Simulation summary

Calculations on the (0001) surface of alpha-Ga2O3 (R-3c) (4.5 Å film) with r2SCAN+rVV10 yield a valence band maximum below the vacuum level of 6.33 eV.
With r2SCAN, we obtain for a neutral Cu vacancy in Pt3CuAl4 (R3) (32-atom cell, from the pure elements) a defect formation energy of 0.16 eV.
With PBEsol, we obtain for Zr2CO (P4/mmm) a lattice parameter along the a axis of 3.257 angstrom, a lattice parameter c of 4.595 angstrom, a ρ_calc of 7.168 g/cc, an average nearest-neighbor distance of 2.297 angstrom and a minimum atomic pair distance r_min of 2.297 angstrom.
With PBE+D2, we obtain for a neutral S-on-Se antisite in Zn2SSe (P-4m2) (32-atom cell, from the pure elements) (remark: doubtful: it includes the strain energy of another functional's geometry) a defect formation energy of -0.25 eV.
Calculations on lanthanum-site barium in Ti₂LaKO₆ (P4/mmm, no. 123) (1/4 substitution) with r2SCAN yield a ΔE_sub of 4.24 eV.
With HSE06@PBE, we obtain for a (100)-oriented ordered Cs₀.₅K₀.₅HF₂ surface (I422, no. 97) (film thickness 8.9 Å) (remark: doubtful: the cells may differ in a second way, such as a distortion that only some of them made, so their differences needn't come from the stated change) a theoretical Eg (direct) of 8.503 eV.
Calculations on titanium diselenide (C2/m, no. 12) with PBE+D3(BJ) yield a ρ_calc of 5.555 g/cc, an average nearest-neighbor distance of 2.541 angstrom and a mean Ti–neighbor distance (6 nearest neighbors) of 2.541 angstrom. In the lab, TiSe2 (hexagonal, P-3m1) shows a density of 5.26 g/cm³.
Calculations on a (112̄0)-oriented ordered Cd₀.₂₅Zn₀.₇₅O surface (P3m1, no. 156) (film thickness 8.4 Å) with r2SCAN+D3(BJ) yield a valence band maximum below the vacuum level of 6.05 eV.